{"compound": "tetragonal Rh2Pd(100) surface", "space_group": "I4/mmm", "system": "slab thickness = 5.4 Å", "method": "DFT-HSE06", "remark": "doubtful: it includes the strain energy of another functional's geometry", "E_surf [J/m^2]": 2.26}
{"compound": "TaNi5", "space_group": "C2/m", "system": "(100) surface, 7.6 Å film", "method": "EAM (force field)", "E_surf [J/m^2]": 2.01}
{"compound": "hexagonal BaPd2Ge(11-20) surface", "space_group": "P6_3/mmc", "system": "slab thickness = 6.6 Å", "method": "DFT-r2SCAN", "E_surf [J/m^2]": 0.86}
{"compound": "cubic TiNiZnIn(110) surface", "space_group": "F-43m", "system": "slab thickness = 8.7 Å", "method": "DFT-r2SCAN", "E_surf [J/m^2]": 1.22}